First-principles data

bare Ag(111), ordered monolayer of the phosphonic acid C8H19O3P (R-PO(OH)2 → RPO3* + H2, R = octyl), 3.47 molecules per nm², 1 per cell
functional: BEEF-vdW on rev-vdW-DF2 geometries
remark: not checked against measurements
SAM formation energy per molecule vs the unfunctionalized surface and gas-phase precursor (negative if exothermic): -0.26 eV
work function of the bare surface: 4.63 eV

bare Rh(111), ordered monolayer of the phosphonic acid C10H6F17O3P (R-PO(OH)2 → RPO3* + H2, R = 1H,1H,2H,2H-perfluorodecyl), 2.68 molecules per nm², 1 per cell
functional: r2SCAN+rVV10 on rev-vdW-DF2 geometries
remark: not checked against measurements
SAM formation energy per molecule vs the unfunctionalized surface and gas-phase precursor (negative if exothermic): -1.83 eV
work function of the bare surface: 5.24 eV

bare tetragonal SrTiO3(001), SrO-ended, ordered monolayer of the alcohol C12H26O (R-OH → RO* + H*, R = dodecyl, H* on a surface anion), 4.95 molecules per square nanometre, with 3 in the computational cell
functional: optB88-vdW on rev-vdW-DF2 geometries
remark: not checked against measurements
SAM formation energy per molecule vs the unfunctionalized surface and gas-phase precursor (negative if exothermic): -2.65 eV

bare (0001)-oriented rhenium surface, ordered monolayer of the thiol C8H18S (R-SH → RS* + ½ H2, R = octyl), 5.08 molecules per square nanometre, with 1 in the computational cell
functional: optB88-vdW on rev-vdW-DF2 geometries
remark: not checked against measurements
SAM formation energy per molecule vs the unfunctionalized surface and gas-phase precursor (negative if exothermic): -2.69 eV

clean wurtzite ZnO(101̄0), ordered monolayer of the alcohol C8H18O (R-OH → RO* + H*, R = octyl, H* on a surface anion), 4.47 molecules per square nanometre, with 3 in the computational cell
functional: rev-vdW-DF2
remark: not checked against measurements; protons moved, so the layer isn't quite the equation's product
SAM formation energy per molecule vs the unfunctionalized surface and gas-phase precursor (negative if exothermic): -1.94 eV
reaction energy per unit area relative to the uncoated surface and gas-phase molecules (negative = favorable): -8.7 eV/nm²

bare (111)-oriented platinum surface, ordered monolayer of the alcohol C8H18O (R-OH → RO* + ½ H2, R = octyl), 5 molecules per square nanometre, with 1 in the computational cell
functional: rev-vdW-DF2
remark: not checked against measurements
SAM formation energy per molecule vs the unfunctionalized surface and gas-phase precursor (negative if exothermic): -0.22 eV
reaction energy per unit area relative to the uncoated surface and gas-phase molecules (negative = favorable): -1.1 eV/nm²
work function of the bare surface: 5.99 eV

adsorbate-free RuAl(110), ordered monolayer of C6H6O (R-OH → RO* + ½ H2, R = phenyl), 3.99 molecules per square nanometre, with 2 in the computational cell
functional: rev-vdW-DF2
remark: not checked against measurements; r2SCAN+rVV10's magnetism here may be an artefact
SAM formation energy per molecule vs the unfunctionalized surface and gas-phase precursor (negative if exothermic): -1.34 eV
reaction energy per unit area relative to the uncoated surface and gas-phase molecules (negative = favorable): -5.3 eV/nm²
work function of the bare surface: 4.94 eV

bare Ru(0001), ordered monolayer of the phosphonic acid C7H9O3P (R-PO(OH)2 → RPO3H* + ½ H2, R = benzyl), 4.54 molecules per nm², 2 per cell
functional: BEEF-vdW on rev-vdW-DF2 geometries
remark: not checked against measurements
SAM formation energy per molecule vs the unfunctionalized surface and gas-phase precursor (negative if exothermic): -1.33 eV
work function of the bare surface: 5.23 eV

bare hex-La₂O₃(0001), ordered monolayer of the carboxylic acid C7H6O2 (R-COOH → RCOO* + H*, R = phenyl, H* on a surface anion), 4.99 molecules per square nanometre, with 2 in the computational cell
functional: r2SCAN+rVV10 on rev-vdW-DF2 geometries
remark: not checked against measurements; includes a rearrangement of the surface
SAM formation energy per molecule vs the unfunctionalized surface and gas-phase precursor (negative if exothermic): -2.48 eV

adsorbate-free Cu₂O(111), ordered monolayer of the carboxylic acid C7HF5O2 (R-COOH → RCOO* + H*, R = pentafluorophenyl, H* on a surface anion), 2.15 molecules per square nanometre, with 2 in the computational cell
functional: r2SCAN+rVV10 on rev-vdW-DF2 geometries
remark: not checked against measurements; a non-stoichiometric surface may be more stable; protons moved, so the layer isn't quite the equation's product; includes a rearrangement of the surface
SAM formation energy per molecule vs the unfunctionalized surface and gas-phase precursor (negative if exothermic): -2.07 eV

adsorbate-free rutile-type TiO₂(110), ordered monolayer of the carboxylic acid C7HF5O2 (R-COOH → RCOO* + H*, R = pentafluorophenyl, H* on a surface anion), 2.09 molecules per square nanometre, with 2 in the computational cell
functional: r2SCAN+rVV10 on rev-vdW-DF2 geometries
remark: not checked against measurements; sensitive to the slab's thickness
SAM formation energy per molecule vs the unfunctionalized surface and gas-phase precursor (negative if exothermic): -2.43 eV

bare (110)-oriented copper surface, ordered monolayer of the phosphonic acid C10H6F17O3P (R-PO(OH)2 → RPO3H* + ½ H2, R = 1H,1H,2H,2H-perfluorodecyl), 2.79 molecules per square nanometre, with 1 in the computational cell
functional: BEEF-vdW on rev-vdW-DF2 geometries
remark: not checked against measurements; a thicker slab binds a little more weakly
SAM formation energy per molecule vs the unfunctionalized surface and gas-phase precursor (negative if exothermic): -2.24 eV

bare (110)-oriented molybdenum surface, ordered monolayer of the alcohol C4H10O (R-OH → RO* + ½ H2, R = butyl), 4.09 molecules per square nanometre, with 2 in the computational cell
functional: rev-vdW-DF2
remark: not checked against measurements
SAM formation energy per molecule vs the unfunctionalized surface and gas-phase precursor (negative if exothermic): -1.96 eV
reaction energy per unit area relative to the uncoated surface and gas-phase molecules (negative = favorable): -8.0 eV/nm²
work function of the bare surface: 4.85 eV

adsorbate-free rutile-type SnO₂(110), ordered monolayer of the thiol C11H25NS (R-SH → RS* + H*, R = 11-aminoundecyl, H* on a surface anion), 4.66 molecules per square nanometre, with 2 in the computational cell
functional: r2SCAN+rVV10 on rev-vdW-DF2 geometries
remark: not checked against measurements; sensitive to the slab's thickness
SAM formation energy per molecule vs the unfunctionalized surface and gas-phase precursor (negative if exothermic): -2.29 eV

bare (111)-oriented nickel surface, ordered monolayer of the phosphonic acid C18H39O3P (R-PO(OH)2 → RPO3* + H2, R = octadecyl), 3.21 molecules per square nanometre, with 1 in the computational cell
functional: BEEF-vdW on rev-vdW-DF2 geometries
remark: not checked against measurements
SAM formation energy per molecule vs the unfunctionalized surface and gas-phase precursor (negative if exothermic): -1.44 eV
work function of the bare surface: 5.27 eV

bare (111)-oriented palladium surface, ordered monolayer of the thiol C6H6S (R-SH → RS* + ½ H2, R = phenyl), 4.36 molecules per square nanometre, with 2 in the computational cell
functional: r2SCAN+rVV10 on rev-vdW-DF2 geometries
remark: not checked against measurements; r2SCAN+rVV10's magnetism here may be an artefact
SAM formation energy per molecule vs the unfunctionalized surface and gas-phase precursor (negative if exothermic): -1.97 eV
work function of the bare surface: 5.34 eV

adsorbate-free MgO(100), ordered monolayer of the alcohol C12H26O (R-OH → RO* + H*, R = dodecyl, H* on a surface anion), 4.55 molecules per square nanometre, with 2 in the computational cell
functional: r2SCAN+rVV10 on rev-vdW-DF2 geometries
remark: not checked against measurements; protons moved, so the layer isn't quite the equation's product
SAM formation energy per molecule vs the unfunctionalized surface and gas-phase precursor (negative if exothermic): -1.84 eV

adsorbate-free GaN(101̄0), ordered monolayer of the carboxylic acid C7HF5O2 (R-COOH → RCOO* + H*, R = pentafluorophenyl, H* on a surface anion), 4.06 molecules per square nanometre, with 2 in the computational cell
functional: rev-vdW-DF2
remark: not checked against measurements
SAM formation energy per molecule vs the unfunctionalized surface and gas-phase precursor (negative if exothermic): -3.56 eV
reaction energy per unit area relative to the uncoated surface and gas-phase molecules (negative = favorable): -14.4 eV/nm²

adsorbate-free TiC(100), ordered monolayer of the amine C12H27N (R-NH2 → RNH2*, R = dodecyl), 3.57 molecules per square nanometre, with 1 in the computational cell
functional: r2SCAN+rVV10 on rev-vdW-DF2 geometries
remark: not checked against measurements
SAM formation energy per molecule vs the unfunctionalized surface and gas-phase precursor (negative if exothermic): -1.93 eV
work function of the bare surface: 4.56 eV

adsorbate-free rutile-type GeO₂(110), ordered monolayer of the phosphonic acid C18H39O3P (R-PO(OH)2 → RPO3H* + H*, R = octadecyl, H* on a surface anion), 3.74 molecules per square nanometre, with 2 in the computational cell
functional: r2SCAN+rVV10 on rev-vdW-DF2 geometries
remark: not checked against measurements; sensitive to the slab's thickness; protons moved, so the layer isn't quite the equation's product
SAM formation energy per molecule vs the unfunctionalized surface and gas-phase precursor (negative if exothermic): -4.43 eV

bare (110)-oriented tantalum surface, ordered monolayer of the phosphonic acid C4H11O3P (R-PO(OH)2 → RPO3* + H2, R = butyl), 5.21 molecules per square nanometre, with 2 in the computational cell
functional: BEEF-vdW on rev-vdW-DF2 geometries
remark: not checked against measurements
SAM formation energy per molecule vs the unfunctionalized surface and gas-phase precursor (negative if exothermic): -3.19 eV
work function of the bare surface: 5.01 eV

bare (0001)-oriented cobalt surface, ordered monolayer of the carboxylic acid C19H38O2 (R-COOH → RCOO* + ½ H2, R = octadecyl), 3.81 molecules per square nanometre, with 1 in the computational cell
functional: rev-vdW-DF2
remark: not checked against measurements
SAM formation energy per molecule vs the unfunctionalized surface and gas-phase precursor (negative if exothermic): -2.48 eV
reaction energy per unit area relative to the uncoated surface and gas-phase molecules (negative = favorable): -9.4 eV/nm²
work function of the bare surface: 5.22 eV

bare TiN(100), ordered monolayer of the alcohol C8H18O (R-OH → RO* + ½ H2, R = octyl), 4.48 molecules per nm², 2 per cell
functional: rev-vdW-DF2
remark: not checked against measurements
SAM formation energy per molecule vs the unfunctionalized surface and gas-phase precursor (negative if exothermic): -1.87 eV
reaction energy per unit area relative to the uncoated surface and gas-phase molecules (negative = favorable): -8.4 eV/nm²
work function of the bare surface: 3.19 eV

clean (11̄02) facet of α-phase Al₂O₃, ordered monolayer of the sulfonic acid C10H5F17O3S (R-SO3H → RSO3* + H*, R = 1H,1H,2H,2H-perfluorodecyl, H* on a surface anion), 2.05 molecules per square nanometre, with 1 in the computational cell
functional: r2SCAN+rVV10 on rev-vdW-DF2 geometries
remark: not checked against measurements
SAM formation energy per molecule vs the unfunctionalized surface and gas-phase precursor (negative if exothermic): -4.49 eV